Calculated properties

Crystal & Symmetry & Case & Functional & Lattice parameter a [Å] & b-axis lattice constant [Å] & c [Å] & Average distance from the dopant site to its 12 nearest neighbors [Å] & Atomic volume change ΔΩ/Ω$_0$ [%] \\
\hline
MnPt2Ni5 & Pmmm & Li substituting for Ni (site 2 of 4), 1 in 20 & PBEsol & 3.610 & 3.636 & 7.229 & 2.567 & -0.033 \\